Calculated properties

MS-PBEl gives the Ti2NbIn(110) surface [#225] (film thickness 11.6 Å) a density of states within about 0.2 eV of the Fermi level of 1.085 states/eV per atom.
vdW-DF2 gives the TiVO4(110) surface [#51] (film thickness 7.9 Å) a density of states within about 0.2 eV of the Fermi level of 0.271 states/eV per atom, a spin polarisation near the Fermi level of 73.73 % and a largest spin moment on one atom of 1.310 μB.
vdW-DF3-opt2 gives the (11-20) surface of IrCu3 [R-3m] (7.8 Å film) (remark: doubtful) a density of states within about 0.2 eV of the Fermi level of 0.629 states/eV per atom.
PBEsol gives the (10-10) surface of BaNi2Si [P63/mmc] (13.9 Å film) a density of states within about 0.2 eV of the Fermi level of 0.739 states/eV per atom.
r²SCAN predicts that a (010) surface slab of Sc4FeGa (about 12 Å thick, orientation given in the ordered crystal's axes, with magnesium in place of the outermost scandium) has a density of states within about 0.2 eV of the Fermi level of 0.975 states/eV per atom.
r2SCAN-L gives SrPtAgGa2 [#129] a density of states within about 0.2 eV of the Fermi level of 0.520 states/eV per atom.
r²SCAN gives the Co4PdNi(110) surface [#38] (film thickness 4.3 Å) a density of states within about 0.2 eV of the Fermi level of 0.923 states/eV per atom, a spin polarisation near the Fermi level of -65.67 % and a largest spin moment on one atom of 2.078 μB.
HSE06 gives the MgHf4N5(110) surface [#87] (film thickness 10.0 Å) a density of states within about 0.2 eV of the Fermi level of 0.309 states/eV per atom.
LDA predicts that the (010) surface of NbFeP [Pnma] (7.1 Å film) has a density of states within about 0.2 eV of the Fermi level of 1.002 states/eV per atom, a spin polarisation near the Fermi level of -15.04 % and a largest spin moment on one atom of 1.155 μB.
HSE06 gives the VW8Mo4(0001) surface [#166] (film thickness 11.7 Å) a density of states within about 0.2 eV of the Fermi level of 0.515 states/eV per atom.
HSE06 predicts that the BaCaZnIn(110) surface [#216] (film thickness 5.5 Å) has a density of states within about 0.2 eV of the Fermi level of 0.837 states/eV per atom.
r²SCAN gives the NbRuRhAl(110) surface [#99] (film thickness 8.5 Å) a density of states within about 0.2 eV of the Fermi level of 0.529 states/eV per atom.